Formula; Symmetry; System; Functional; Calculated Eg,surf [eV]
orthorhombic Sr2CuO3(001) slab; Immm; top layer O, then Sr; r2SCAN meta-GGA; 1.14
triclinic InAsO4·H2O(010) slab; P-1; top layer H (out of OH), then O, H, O (out of OH) and In; r2SCAN meta-GGA; 3.17